## CuPdAg4 intermetallic (C2/m)
GGA-PBEsol results
theoretical band gap: 0.00 eV

## magnesium lanthanum titanium oxide MgLa2TiO6 (C2/m)
HSE06 hybrid DFT results
theoretical band gap: 4.98 eV

## potassium strontium arsenide KSrAs (F-43m)
GW (G0W0@HSE06) results
theoretical band gap: 2.15 eV

## NaClF2 (R-3m)
HSE06 hybrid DFT results
theoretical band gap: 4.20 eV